First-principles data

We ran HSE06 on B on Si's site next to interstitial O in zinc-blende SiGe (space group F-43m) (an ordered alloy) (remark: at or just beyond a band edge in HSE06) and found that its transition level above valence band (+1/-1) is -0.07 eV and its transition level below conduction band (+1/-1) is 1.16 eV.